DFT results

Q: What does optB88-vdW//rev-vdW-DF2 give for the reaction 1/2 [RhCl(PF3)2]2(g) + 1/2 H2(g) → Rh(s) + 2 PF3(g) + HCl(g) (remark: this method missed its lab check, putting depositions too far uphill)?
A: The reaction energy (electronic) is 1.13 eV, the reaction free energy at 200 °C with each gas at 1 bar is -0.55 eV, the reaction free energy at 300 °C with each gas at 1 bar is -0.87 eV and the reaction free energy at 400 °C with each gas at 1 bar is -1.18 eV.

Task: estimate the r2SCAN+rVV10//rev-vdW-DF2 result for the reaction Ti(CH3)2Cp2(g) + 3 Al(C2H5)3(g) → Al3Ti(s) + 12/5 CpH(g) + 9 C2H4(g) + 53/10 H2(g) (remark: this method missed its lab check, putting depositions too far uphill).
Answer: reaction energy (electronic) 10.63 eV, reaction free energy at 200 °C with each gas at 1 bar 1.33 eV, reaction free energy at 300 °C with each gas at 1 bar -0.30 eV and reaction free energy at 400 °C with each gas at 1 bar -1.91 eV

Q: What does r2SCAN+rVV10//rev-vdW-DF2 give for the reaction Mo(PF3)6(g) + 12 (CH3)3CNH2(g) → Mo(s) + 12 CH3C(CH2)CH3(g) + 6 N2(g) + 6 PH3(g) + 18 HF(g) (remark: this method missed its lab check, putting depositions too far uphill)?
A: The reaction energy (electronic) is 33.93 eV, the reaction free energy at 200 °C with each gas at 1 bar is 8.82 eV, the reaction free energy at 300 °C with each gas at 1 bar is 4.36 eV and the reaction free energy at 400 °C with each gas at 1 bar is -0.12 eV.

Task: estimate the RPBE//rev-vdW-DF2 result for the reaction RuCp2(g) + 20 H2O(g) → Ru(s) + 10 CO2(g) + 25 H2(g) (remark: this method missed its lab check, putting depositions too far uphill).
Answer: reaction energy (electronic) 7.19 eV, reaction free energy at 200 °C with each gas at 1 bar -4.16 eV, reaction free energy at 300 °C with each gas at 1 bar -5.62 eV and reaction free energy at 400 °C with each gas at 1 bar -7.15 eV

Q: What does r2SCAN+rVV10//rev-vdW-DF2 give for NbSi2(s) formation via NbBr5(g) + 13/4 SiH2Cl2(g) → NbSi2(s) + 5/4 SiBr4(g) + 13/2 HCl(g) (remark: this method missed its lab check, putting depositions too far uphill)?
A: The reaction energy (electronic) is 3.35 eV, the reaction free energy at 200 °C with each gas at 1 bar is 1.36 eV, the reaction free energy at 300 °C with each gas at 1 bar is 0.98 eV and the reaction free energy at 400 °C with each gas at 1 bar is 0.59 eV.

Q: What does rev-vdW-DF2 give for the reaction RuCl4(g) → 1/2 [RuCl4]2(g) (remark: this method missed its lab check, putting depositions too far uphill)?
A: The reaction energy (electronic) is -0.54 eV, the reaction free energy at 200 °C with each gas at 1 bar is -0.12 eV, the reaction free energy at 300 °C with each gas at 1 bar is -0.04 eV and the reaction free energy at 400 °C with each gas at 1 bar is 0.04 eV.

Q: What does rev-vdW-DF2 give for the reaction MoCl4(g) + 8 SiH3Cl(g) → MoSi2(s) + 6 SiCl2(g) + 12 H2(g), per MoCl4 consumed (remark: this method missed its lab check, putting depositions too far uphill)?
A: The reaction energy (electronic) is 3.51 eV, the reaction free energy at 200 °C with each gas at 1 bar is -2.21 eV, the reaction free energy at 300 °C with each gas at 1 bar is -3.27 eV and the reaction free energy at 400 °C with each gas at 1 bar is -4.33 eV.

Q: What does r2SCAN+rVV10//rev-vdW-DF2 give for the reaction Ir(EtCp)(cod)(g) + 81/4 O2(g) → Ir(s) + 15 CO2(g) + 21/2 H2O(g) (cod: 1,5-cyclooctadiene) (remark: this method missed its lab check, putting depositions too far uphill)?
A: The reaction energy (electronic) is -83.01 eV, the reaction free energy at 200 °C with each gas at 1 bar is -85.35 eV, the reaction free energy at 300 °C with each gas at 1 bar is -85.93 eV and the reaction free energy at 400 °C with each gas at 1 bar is -86.52 eV.

Q: What does optB88-vdW//rev-vdW-DF2 give for the reaction 1/2 [NiCl2]2(g) + 5/2 SiH3N(CH3)2(g) → NiSi2(s) + 1/2 SiCl4(g) + 5/2 HN(CH3)2(g) + 5/2 H2(g) (remark: this method missed its lab check, putting depositions too far uphill)?
A: The reaction energy (electronic) is -2.74 eV, the reaction free energy at 200 °C with each gas at 1 bar is -3.70 eV, the reaction free energy at 300 °C with each gas at 1 bar is -3.92 eV and the reaction free energy at 400 °C with each gas at 1 bar is -4.13 eV.

Q: What does optB88-vdW//rev-vdW-DF2 give for the reaction SiH3N(CH3)2(g) → 1/4 Si3N4(s) + 1/4 SiC(s) + H2(g) + 7/4 CH4(g) (remark: not checked against measurements)?
A: The reaction energy (electronic) is -3.00 eV, the reaction free energy at 200 °C with each gas at 1 bar is -3.87 eV, the reaction free energy at 300 °C with each gas at 1 bar is -4.04 eV and the reaction free energy at 400 °C with each gas at 1 bar is -4.19 eV.